DFT results

Within DFT (PBEsol), Gd2YAg2Al in I4mm is found to have an energy of mixing from Y3Ag2Al and Gd3Ag2Al in the P4/mmm structure of 2.130 meV/atom, a Poisson's ratio (Hill average) of 0.319, a longitudinal speed of sound in a polycrystal of 3.697 km/s, a transverse speed of sound in a polycrystal of 1.906 km/s and an elastic Debye temperature of 222.7 K.